DFT results

## CeLaTe₆ (cerium lanthanum telluride) [Amm2, No. 38]
PBE+D3(BJ) results
largest on-site spin moment: 0.669 μ_B

## WTi₃Te₈ (tungsten titanium telluride) [P6̄m2, No. 187], As substituting for Te (As_Te) (site 3 of 4), 1 in every 32 substituted
HSE06 results
largest on-site spin moment: 0.294 μ_B